First-principles data

DD-RSH-CAM gives N on Se's site in Ge4Se3S (space group P-1) (an ordered alloy, on the 2i site with 3 Ge neighbours at a mean 2.56 Å) a shortest N–Ge separation, defect charge 0 of 1.87 Å, a displacement of N from the lattice site in charge state 0 of 0.53 Å, a shortest N–Ge separation, defect charge -1 of 1.91 Å and a displacement of N from the lattice site in charge state -1 of 0.49 Å.